{"formula": "YNiCu", "case": "(110) surface slab, ca. 9 Å thick, in the ordered crystal's own setting", "xc": "HSE06 hybrid DFT", "calculated VBM–CBM gap [eV]": 0.00}
{"formula": "RhPt2Zn", "sg": "R-3m", "xc": "r²SCAN+D3(BJ)", "remark": "doubtful: it includes the strain energy of another functional's geometry", "formation energy [eV atom⁻¹]": -0.23}
{"formula": "(110)-oriented Mg2Sc3Ni2 surface", "sg": "Cmmm", "case": "thickness t = 10.8 Å", "xc": "HSE06 hybrid DFT", "total magnetic moment per atom [μB per atom]": 0.12}
{"formula": "(110)-oriented Sc5ZrIn4 surface", "sg": "P4/mmm", "case": "thickness t = 4.6 Å", "xc": "GGA-PBEsol", "surface formation energy [J/m²]": 1.18}
{"formula": "(110)-oriented CuGe3As4 surface", "sg": "Pmn21", "case": "thickness t = 10.4 Å", "xc": "SCAN+rVV10", "valence band maximum below the vacuum level [eV]": 4.83}
{"formula": "RuNiCu4Al6", "sg": "P4mm", "case": "neutral ruthenium antisite on the copper site (site 2 of 4), 48-site supercell, all Δμ = 0 relative to the elemental phases", "xc": "OFR2", "remark": "doubtful: it includes the strain energy of another functional's geometry", "defect formation energy [eV]": -1.73}
{"formula": "(010)-oriented Sc3AsTe surface", "sg": "P21/m", "case": "thickness t = 7.9 Å", "xc": "HSE06 hybrid DFT", "WF [eV]": 3.52}
{"formula": "ordered Sc3Cu2Al0.5In0.5", "sg": "I4/mmm", "xc": "r2SCAN meta-GGA", "excess enthalpy over a mechanical mixture of P4/mmm Sc3Cu2Al and P4/mmm Sc3Cu2In [meV/atom]": 6.812}
{"formula": "(100)-oriented Co4Ni3 surface", "sg": "Immm", "case": "thickness t = 4.9 Å", "xc": "vdW-DF-cx", "electronic density of states near the Fermi level (within about 0.2 eV) [states/eV per atom]": 1.341, "spin polarization around the Fermi energy [%]": -71.07, "largest single-site spin moment (m_max) [μ_B]": 1.841}
{"formula": "(010)-oriented Zr6C2O surface", "sg": "Pnnm", "case": "thickness t = 5.6 Å", "xc": "GGA-PBEsol", "WF [eV]": 3.10}
{"formula": "Cs3Au2I", "sg": "P4/mmm", "xc": "DD-RSH-CAM", "calculated width of the largest electronic gap close to EF [eV]": 2.389, "calculated gap between the highest occupied and lowest unoccupied levels [eV]": 2.389}
{"formula": "KCuZrSe3", "sg": "Cmcm", "case": "arsenic on the selenium site (3-fold site), 1-in-18 replacement", "xc": "r²SCAN+D3(BJ)+SOC", "remark": "doubtful: it includes the strain energy of another functional's geometry", "substitutional energy [eV]": 1.96}